Simulation summary

PBEsol run on monoclinic zirconium(IV) oxide (P2₁/c, No. 14), interstitial Ta atom, in the lowest form on its migration path (remark: a rival form or path lies close; the supercell may bias an open shell's anisotropy; not checked against measurements) finished: lowest principal value of the elastic dipole tensor for q = +2, E_F = E_VBM (positive = expansive) = 9.0 eV, intermediate principal double-force moment of the defect (elastic dipole, positive = expansive), charge +2, Fermi level at the top of the valence band = 19.6 eV, highest principal component of the elastic dipole tensor, P_max (charge state +2, Fermi level at the valence band maximum, positive for expansion of the host) = 22.6 eV
HISS run on diamond (carbon), Nb at a substitutional site, net spin 1 μB at charge 0 and 2 μB at charge -1 finished: total mass-weighted distortion ΔQ (0/-1) = 0.27 amu^½ Å, maximum atomic displacement between charge states 0 and -1 = 0.02 Å
transition-state theory on RPBE with r²SCAN+rVV10's prefactor run on a single Pt adatom on Mo(110) under 3% of biaxial tension (remark: not checked against measurements) finished: hopping rate per path in the easiest direction at 25 °C = 9900 s⁻¹, hopping rate per path in the easiest direction at 100 °C = 400000 s⁻¹, hopping rate per path in the easiest direction at 250 °C = 2.6e+07 s⁻¹, hopping rate per path in the easiest direction at 400 °C = 2.7e+08 s⁻¹
transition-state theory with Eckart tunneling on PW6B95-D3(BJ)//ωB97X-D3(BJ) run on the gas-phase oxidative addition Ru(CH2CHCHCH2)(CO)2 + H2O → RuH(CH2CHCHCH2)(OH)(CO)2 (remark: the same calculation in ωB97M-V missed its lab check on rates; part of the path wasn't followed, so the barrier may be higher; may be far slower at low pressure) finished: log10 k at 100 °C (high-pressure limit, k in cm³ molecule⁻¹ s⁻¹) = -28.8, log10 k at 200 °C (high-pressure limit, k in cm³ molecule⁻¹ s⁻¹) = -25.7, log10 k at 300 °C (high-pressure limit, k in cm³ molecule⁻¹ s⁻¹) = -23.6, log10 k at 400 °C (high-pressure limit, k in cm³ molecule⁻¹ s⁻¹) = -22.0